DFT results

According to r2SCAN+rVV10 with HSE06 band edges, a Pd (001) coating on β-silicon nitride-structured Si3N4 (10−10) has an n-type SBH of 3.84 eV.
According to r2SCAN+rVV10 with HSE06 band edges, the NiAl (110)/TiS3 monolayer contact (remark: this method failed a lab check: a barrier's change between two contacts, against spectra) has an n-type SBH of 0.131 eV and a p-type SBH of 0.985 eV.